DFT results

- amorphous In-Ga-Zn oxide (In:Ga:Zn = 3:1:2), H atom (neighbours In at 1.70 Å (which has 4 O), Zn at 1.81 Å (5 O), In at 2.41 Å (4 O); nearest O at 2.17 and 2.50 Å) at an O vacancy with one H 2.3 Å away (charge -1; as H on metal; the missing O was bonded to 3 In and 1 Ga; the metals nearest to the vacant site are Ga at 1.8 Å, In at 2.1 Å, In at 2.3 Å, In at 2.7 Å and Zn at 3.0 Å): LAK on r2SCAN geometries (remark: such values missed their lab check, which had only other elements; a learned potential made the glass; the structure isn't a minimum in HSE06; it may ionize in a larger cell; metals trap two of the electrons, and in HSE06 such forms are almost never as stable as charge +1) ²H quadrupole coupling constant C_Q 0.086 MHz, EFG tensor asymmetry 0.27
- In-Zn-O in the amorphous phase (In:Zn at. ratio 5:1), H atom (neighbours In at 1.90 Å (which has 5 O), In at 1.91 Å (4 O); nearest O at 2.42 and 2.70 Å) at an O vacancy holding one H (charge +1; as H on metal; the missing O was bonded to 4 In; nearest metals In at 2.0 Å, In at 2.3 Å, In at 2.5 Å, In at 2.9 Å and Zn at 3.4 Å): LAK on r2SCAN geometries (remark: such values missed their lab check, which had only other elements; a learned potential made the glass) ²H quadrupole coupling constant C_Q 0.042 MHz, EFG tensor asymmetry 0.78
- amorphous-phase Ga2O3, H atom (of a hydroxyl; nearest O at 0.973 and 2.39 Å; its O has Ga at 1.90 Å (which has 5 O), Ga at 2.10 Å (6 O)) at interstitial H (charge +1; as a hydroxyl; nearest metals Ga at 2.3 Å, Ga at 2.6 Å, Ga at 2.7 Å, Ga at 2.7 Å and Ga at 2.9 Å): r2SCAN (remark: such values missed their lab check, which had only other elements; a learned potential made the glass) ²H quadrupole coupling constant C_Q 0.275 MHz, EFG tensor asymmetry 0.07
- amorphous mixed oxide of indium, gallium and zinc in the atomic proportions 1:1:2, H atom (neighbours Zn at 1.64 Å (which has 4 O), Zn at 1.79 Å (3 O); nearest O at 2.58 and 2.73 Å) at an O vacancy holding one H (charge -1; as H on metal; the missing O was bonded to 1 In and 3 Zn; nearest metals Zn at 1.7 Å, In at 1.8 Å, Zn at 2.2 Å, Zn at 2.5 Å and Zn at 3.5 Å): r2SCAN (remark: such values missed their lab check, which had only other elements; a learned potential made the glass; it may ionize in a larger cell; metals trap two of the electrons, and in HSE06 such forms are almost never as stable as charge +1) ²H quadrupole coupling constant C_Q 0.069 MHz, EFG tensor asymmetry 0.06
- amorphous mixed oxide of indium, gallium and zinc in the atomic proportions 1:4:1, H atom (of a hydroxyl; nearest O at 0.973 and 1.93 Å; its O has Ga at 1.92 Å (which has 5 O), Ga at 1.92 Å (5 O)) at an O vacancy holding two H (charge +2; as one H on metal and a hydroxyl; the missing O was bonded to 2 Ga and 1 Zn; nearest metals Ga at 1.8 Å, Ga at 1.9 Å, Zn at 2.6 Å, Ga at 2.9 Å and Ga at 3.7 Å): LAK on r2SCAN geometries (remark: such values missed their lab check, which had only other elements; a learned potential made the glass) ²H quadrupole coupling constant C_Q 0.260 MHz, EFG tensor asymmetry 0.08
- amorphous In-Ga-Zn oxide (In:Ga:Zn = 2:1:1), H atom (neighbours Zn at 1.66 Å (which has 4 O), In at 1.98 Å (5 O); nearest O at 2.42 and 2.48 Å) at an O vacancy holding one H (charge -1; as H on metal; the missing O was bonded to 1 In, 1 Ga and 1 Zn; nearest metals Ga at 1.5 Å, In at 1.8 Å, Zn at 2.1 Å, In at 3.6 Å and In at 3.6 Å): HSE06 on r2SCAN geometries (remark: such values missed their lab check, which had only other elements; a learned potential made the glass; it may ionize in a larger cell; metals trap two of the electrons, and in HSE06 such forms are almost never as stable as charge +1) ²H quadrupole coupling constant C_Q 0.046 MHz, EFG tensor asymmetry 0.47
- In-Ga-O in the amorphous phase (In:Ga at. ratio 2:1), H atom (of a hydroxyl; nearest O at 0.972 and 2.20 Å; its O has In at 2.12 Å (which has 6 O), Ga at 2.17 Å (6 O), In at 2.52 Å (4 O)) at interstitial H (charge -1; as a hydroxyl; nearest metals In at 2.5 Å, Ga at 2.7 Å, In at 2.8 Å, In at 2.8 Å and Ga at 2.9 Å): r2SCAN (remark: such values missed their lab check, which had only other elements; a learned potential made the glass; it may ionize in a larger cell; metals trap two of the electrons, and in HSE06 such forms are almost never as stable as charge +1; includes a lasting rearrangement of the glass) ²H quadrupole coupling constant C_Q 0.280 MHz, EFG tensor asymmetry 0.03
- low-density amorphous InGaZnO4 (5.24 g/cm³), H atom (neighbours Zn at 1.65 Å (which has 3 O), In at 2.08 Å (4 O); nearest O at 2.65 and 2.88 Å) at an O vacancy holding one H (charge -1; as H on metal; the missing O was bonded to 2 In and 1 Zn; nearest metals In at 1.5 Å, In at 1.8 Å, Zn at 2.1 Å, Ga at 3.3 Å and Zn at 3.5 Å): HSE06 on r2SCAN geometries (remark: such values missed their lab check, which had only other elements; a learned potential made the glass; it may ionize in a larger cell; metals trap two of the electrons, and in HSE06 such forms are almost never as stable as charge +1) ²H quadrupole coupling constant C_Q 0.050 MHz, EFG tensor asymmetry 0.33
- amorphous mixed oxide of indium, gallium and zinc in the atomic proportions 2:1:3, H atom (of a hydroxyl; nearest O at 0.973 and 2.18 Å; its O has In at 2.12 Å (which has 4 O), In at 2.32 Å (5 O), In at 2.60 Å (6 O)) at interstitial H (charge +1; as a hydroxyl; nearest metals In at 2.5 Å, In at 2.7 Å, In at 2.8 Å, Zn at 2.9 Å and Zn at 3.1 Å): HSE06 on r2SCAN geometries (remark: such values missed their lab check, which had only other elements; a learned potential made the glass) ²H quadrupole coupling constant C_Q 0.282 MHz, EFG tensor asymmetry 0.06
- amorphous mixed oxide of indium, gallium and zinc in the atomic proportions 1:2:1, H atom (neighbours In at 1.76 Å (which has 5 O), Ga at 2.06 Å (4 O); nearest O at 2.41 and 2.58 Å) at an O vacancy with two H 2.2 and 4.7 Å away (charge +2; as one H on metal and a hydroxyl; the missing O was bonded to 2 In, 1 Ga and 1 Zn; the metals nearest to the vacant site are Zn at 2.0 Å, Ga at 2.1 Å, In at 2.5 Å, In at 2.9 Å and Ga at 3.2 Å): LAK on r2SCAN geometries (remark: such values missed their lab check, which had only other elements; a learned potential made the glass) ²H quadrupole coupling constant C_Q 0.050 MHz, EFG tensor asymmetry 0.39
- amorphous mixed oxide of indium, gallium and zinc in the atomic proportions 2:3:1, H atom (of a hydroxyl; nearest O at 0.990 and 1.67 Å; its O has Ga at 1.89 Å (which has 5 O), In at 2.10 Å (6 O), Zn at 2.27 Å (5 O)) at interstitial H (charge +1; as a hydroxyl; nearest metals Ga at 2.4 Å, Ga at 2.5 Å, Ga at 2.6 Å, In at 2.8 Å and Zn at 2.8 Å): LAK on r2SCAN geometries (remark: such values missed their lab check, which had only other elements; a learned potential made the glass) ²H quadrupole coupling constant C_Q 0.208 MHz, EFG tensor asymmetry 0.05
- amorphous In-Zn oxide (In:Zn = 2:1), H atom (of a hydroxyl; nearest O at 0.990 and 1.83 Å; its O has In at 2.16 Å (which has 6 O), In at 2.17 Å (5 O), In at 2.33 Å (5 O)) at interstitial H (charge +1; as a hydroxyl; nearest metals In at 2.6 Å, In at 2.6 Å, In at 2.7 Å, Zn at 2.8 Å and Zn at 2.9 Å): r2SCAN (remark: such values missed their lab check, which had only other elements; a learned potential made the glass) ²H quadrupole coupling constant C_Q 0.222 MHz, EFG tensor asymmetry 0.03
- amorphous In-Ga-Zn oxide (In:Ga:Zn = 1:1:4), H atom (of a hydroxyl; nearest O at 0.985 and 1.94 Å; its O has Zn at 2.03 Å (which has 4 O), Zn at 2.04 Å (4 O), Zn at 2.14 Å (4 O)) at interstitial H (charge -1; as a hydroxyl; nearest metals Zn at 2.5 Å, Zn at 2.5 Å, Zn at 2.5 Å, Zn at 2.8 Å and Ga at 3.2 Å): r2SCAN (remark: such values missed their lab check, which had only other elements; a learned potential made the glass; it may ionize in a larger cell; metals trap two of the electrons, and in HSE06 such forms are almost never as stable as charge +1) ²H quadrupole coupling constant C_Q 0.237 MHz, EFG tensor asymmetry 0.02
- In-Zn-O in the amorphous phase (In:Zn at. ratio 1:3), H atom (of a hydroxyl; nearest O at 0.979 and 1.96 Å; its O has Zn at 2.06 Å (which has 4 O), Zn at 2.07 Å (4 O), In at 2.18 Å (6 O)) at interstitial H (charge +1; as a hydroxyl; nearest metals Zn at 2.3 Å, Zn at 2.5 Å, Zn at 2.5 Å, Zn at 2.5 Å and In at 2.6 Å): r2SCAN (remark: such values missed their lab check, which had only other elements; a learned potential made the glass) ²H quadrupole coupling constant C_Q 0.252 MHz, EFG tensor asymmetry 0.05
- amorphous In-Ga-Zn oxide (In:Ga:Zn = 10:1:1), H atom (neighbours Ga at 1.63 Å (which has 3 O), In at 2.33 Å (5 O); nearest O at 2.79 and 2.96 Å) at an O vacancy holding one H (charge +1; as H on metal; the missing O was bonded to 2 In and 1 Ga; nearest metals Ga at 2.0 Å, In at 2.3 Å, In at 2.7 Å, Zn at 3.7 Å and Ga at 3.8 Å): LAK on r2SCAN geometries (remark: such values missed their lab check, which had only other elements; a learned potential made the glass) ²H quadrupole coupling constant C_Q 0.063 MHz, EFG tensor asymmetry 0.18
- amorphous Ga-Zn oxide (Ga:Zn = 1:2), H atom (of a hydroxyl; nearest O at 0.968 and 2.51 Å; its O has Zn at 2.05 Å (which has 4 O), Ga at 2.19 Å (5 O), Zn at 2.19 Å (5 O)) at interstitial H (charge -1; as a hydroxyl; nearest metals Zn at 2.5 Å, Zn at 2.6 Å, Ga at 2.7 Å, Zn at 2.7 Å and Ga at 2.7 Å): LAK on r2SCAN geometries (remark: such values missed their lab check, which had only other elements; a learned potential made the glass; metals trap two of the electrons, and in HSE06 such forms are almost never as stable as charge +1; includes a lasting rearrangement of the glass) ²H quadrupole coupling constant C_Q 0.298 MHz, EFG tensor asymmetry 0.04
- amorphous mixed oxide of indium, gallium and zinc in the atomic proportions 3:1:1, H atom (neighbours In at 1.75 Å (which has 4 O), Zn at 1.99 Å (4 O); nearest O at 2.41 and 2.51 Å) at an O vacancy with one H 2.2 Å away (charge -1; as H on metal; the missing O was bonded to 4 In; the metals nearest to the vacant site are In at 1.8 Å, In at 2.0 Å, In at 2.4 Å, In at 2.6 Å and In at 3.7 Å): LAK on r2SCAN geometries (remark: such values missed their lab check, which had only other elements; a learned potential made the glass; it may ionize in a larger cell; metals trap two of the electrons, and in HSE06 such forms are almost never as stable as charge +1) ²H quadrupole coupling constant C_Q 0.059 MHz, EFG tensor asymmetry 0.16
- In-Ga-O in the amorphous phase (In:Ga at. ratio 1:2), H atom (neighbours Ga at 1.53 Å (which has 3 O); nearest O at 2.43 and 2.58 Å) at an O vacancy holding two H (charge 0; as two H on metals; the missing O was bonded to 2 Ga; nearest metals Ga at 1.7 Å, Ga at 1.9 Å, Ga at 2.6 Å, In at 3.4 Å and In at 3.5 Å): r2SCAN (remark: such values missed their lab check, which had only other elements; a learned potential made the glass; includes a lasting rearrangement of the glass) ²H quadrupole coupling constant C_Q 0.085 MHz, EFG tensor asymmetry 0.12
- Ga-Zn-O in the amorphous phase (Ga:Zn at. ratio 1:5), H atom (of a hydroxyl; nearest O at 0.972 and 2.93 Å; its O has Zn at 1.98 Å (which has 4 O), Zn at 1.98 Å (4 O), Zn at 2.15 Å (5 O)) at interstitial H (charge -1; as a hydroxyl; nearest metals Zn at 2.4 Å, Zn at 2.5 Å, Zn at 2.5 Å, Zn at 2.8 Å and Zn at 3.1 Å): HSE06 on r2SCAN geometries (remark: such values missed their lab check, which had only other elements; a learned potential made the glass; it may ionize in a larger cell; metals trap two of the electrons, and in HSE06 such forms are almost never as stable as charge +1) ²H quadrupole coupling constant C_Q 0.284 MHz, EFG tensor asymmetry 0.04
- amorphous In-Ga-Zn oxide (In:Ga:Zn = 2:1:2), H atom (neighbours Zn at 1.58 Å (which has 4 O); nearest O at 2.61 and 2.72 Å; H at 1.68 Å) at two interstitial H from a split H2 (charge 0; as one H on metal and a hydroxyl; the metals nearest to either H are Zn at 1.6 Å, In at 2.7 Å, In at 2.8 Å, Zn at 2.8 Å and In at 3.1 Å): r2SCAN (remark: such values missed their lab check, which had only other elements; a learned potential made the glass) ²H quadrupole coupling constant C_Q 0.068 MHz, EFG tensor asymmetry 0.03
- In-Zn-O in the amorphous phase (In:Zn at. ratio 1:2), H atom (neighbours Zn at 1.67 Å (which has 3 O), Zn at 1.83 Å (3 O); nearest O at 2.87 and 3.06 Å) at an O vacancy holding one H (charge +1; as H on metal; the missing O was bonded to 4 Zn; nearest metals Zn at 1.9 Å, Zn at 1.9 Å, Zn at 2.4 Å, Zn at 3.1 Å and Zn at 3.2 Å): HSE06 on r2SCAN geometries (remark: such values missed their lab check, which had only other elements; a learned potential made the glass) ²H quadrupole coupling constant C_Q 0.057 MHz, EFG tensor asymmetry 0.36
- Ga-Zn-O in the amorphous phase (Ga:Zn at. ratio 2:1), H atom (neighbours Zn at 1.63 Å (which has 3 O), Ga at 1.79 Å (4 O); nearest O at 2.39 and 2.60 Å) at an O vacancy holding one H (charge +1; as H on metal; the missing O was bonded to 2 Ga and 2 Zn; nearest metals Zn at 1.9 Å, Ga at 1.9 Å, Zn at 2.4 Å, Ga at 2.4 Å and Zn at 3.4 Å): HSE06 on r2SCAN geometries (remark: such values missed their lab check, which had only other elements; a learned potential made the glass) ²H quadrupole coupling constant C_Q 0.074 MHz, EFG tensor asymmetry 0.31
- amorphous In-Zn oxide (In:Zn = 1:1), H atom (of a hydroxyl; nearest O at 0.974 and 1.99 Å; its O has In at 2.19 Å (which has 6 O), In at 2.22 Å (6 O)) at interstitial H (charge -1; as a hydroxyl; nearest metals Zn at 2.6 Å, Zn at 2.6 Å, In at 2.7 Å, In at 2.7 Å and Zn at 3.0 Å): LAK on r2SCAN geometries (remark: such values missed their lab check, which had only other elements; a learned potential made the glass; it may ionize in a larger cell; metals trap two of the electrons, and in HSE06 such forms are almost never as stable as charge +1; includes a lasting rearrangement of the glass) ²H quadrupole coupling constant C_Q 0.266 MHz, EFG tensor asymmetry 0.10
- In-Ga-O in the amorphous phase (In:Ga at. ratio 1:5), H atom (neighbours Ga at 1.54 Å (which has 3 O); nearest O at 2.56 and 2.64 Å) at interstitial H (charge -1; as H on metal; nearest metals Ga at 1.5 Å, Ga at 3.0 Å, Ga at 3.0 Å, Ga at 3.2 Å and Ga at 3.3 Å): r2SCAN (remark: such values missed their lab check, which had only other elements; a learned potential made the glass; usually not the lowest form at this charge) ²H quadrupole coupling constant C_Q 0.080 MHz, EFG tensor asymmetry 0.02